We ran r2SCAN meta-GGA on threefold-coordinated Si with back bonds to one Ge, one O and one Si near the interface of HfO2/SiO2 on Si-strained Si0.5Ge0.5(001) (0.4 Å into the Si0.5Ge0.5 from interface 4, the lower (001) face of Si0.5Ge0.5 against SiO2, total charge 0, reaction: Si-H + H′2 → Si-H′ + HH′) (remark: one path at one site in one model; the same calculation in HSE06 missed its lab check) and found that its forward barrier height is 2.32 eV.

We ran r2SCAN+rVV10 on SiO2/Si(001) interface with a nearby oxygen vacancy (0.1 Å into the Si from interface 1, total charge 0, reaction: Si-Si + HCl → Si-Cl + H-Si) (remark: one path at one site in one model; not checked against measurements) and found that its forward barrier height is 1.07 eV, its activation energy for the reverse reaction, Ea,r is 0.78 eV and its reaction energy ΔEr (EFS − EIS) is 0.29 eV.

When O-vacancy defect near the interface of an amorphous La2O3 film on amorphous SiO2 (5.9 Å into the amorphous SiO2 from interface 1, total charge 0, reaction: Si-Si + H2O → Si-OH + H-Si) is calculated with HSE06 hybrid DFT (remark: one path at one site in one model; not checked against measurements), the forward barrier height is 1.20 eV, the activation energy for the reverse reaction, Ea,r is 2.25 eV and the reaction energy ΔEr (EFS − EIS) is -1.05 eV.

When an undercoordinated As with two Ga neighbours and one As neighbour near the Al2O3/GaAs(001) interface with an As-terminated GaAs (1.2 Å into the GaAs from interface 1, the upper As-terminated (001) face of GaAs against Al2O3, total charge 0, reaction: among the atoms of As• + HCl, a step that breaks Cl-H and forms As-H) is calculated with HISS (remark: one path at one site in one model; a more direct path may be much lower; not checked against measurements), the forward barrier height is 0.07 eV and the activation energy for the reverse reaction, Ea,r is 2.03 eV.

When a regular Si-O bond near the interface of SiO2 on relaxed Si0.25Ge0.75(001) (2.1 Å into the amorphous SiO2 from interface 1, total charge 0, reaction: among the atoms of Si-O + H2, a step that breaks Si-O and H-H and forms Si-H and O-H) is calculated with RPBE (remark: one path at one site in one model; a more direct path may be much lower; not checked against measurements), the forward barrier height is 3.04 eV and the activation energy for the reverse reaction, Ea,r is 1.23 eV.

We ran HSE06 hybrid DFT on an O vacancy in the interfacial region of orthorhombic HfO2(100) on amorphous SiO2 (3.0 Å into the orthorhombic HfO2 from interface 1, total charge +1, reaction: H in the O vacancy → the vacancy + H on a nearby anion) (remark: one path at one site in one model; not checked against measurements) and found that its forward barrier height is 2.93 eV, its activation energy for the reverse reaction, Ea,r is 1.15 eV and its reaction energy ΔEr (EFS − EIS) is 1.78 eV.

When a Si dangling bond (backed by three Si) near the interface of HfSiO4 on Si(001) (0.6 Å into the Si from interface 1, the upper (001) face of Si against HfSiO4, total charge 0, reaction: Si-H + HCl → Si-Cl + H2) is calculated with RPBE (remark: one path at one site in one model; not checked against measurements), the forward barrier height is 0.31 eV, the activation energy for the reverse reaction, Ea,r is 1.16 eV and the reaction energy ΔEr (EFS − EIS) is -0.84 eV.

We ran LC-ωPBE on a threefold-coordinated Ge with two Si and one Ge neighbours and an unpaired dangling bond, near SiO2 on relaxed Si0.5Ge0.5(001) (0.5 Å into the Si0.5Ge0.5 from interface 2, total charge 0, reaction: Ge• + H2O → Ge-OH + H) (remark: one path at one site in one model; the released atom ends up bonded, not free; not checked against measurements) and found that its forward barrier height is 1.32 eV, its activation energy for the reverse reaction, Ea,r is 1.16 eV and its reaction energy ΔEr (EFS − EIS) is 0.16 eV.